Computed values

YNbSi in P4/nmm, No. 129, (100) facet, 13.9 Å thick layer / HSE06 (remark: doubtful: it includes the strain energy of another functional's geometry) / γ_surf 1.90 J m⁻²
Ca2BeN2 in I4/mmm, No. 139, (100) facet, 7.0 Å thick layer / r²SCAN+rVV10 (remark: doubtful: it includes the strain energy of another functional's geometry) / γ_surf 1.66 J m⁻²
SrHN in Pnma, No. 62, (010) facet, 9.7 Å thick layer / PBEsol / γ_surf 0.80 J m⁻²
ZnMoF6 in R-3, No. 148, (11-20) facet, 5.2 Å thick layer / HSE12s (remark: doubtful: it includes the strain energy of another functional's geometry) / γ_surf 0.50 J m⁻²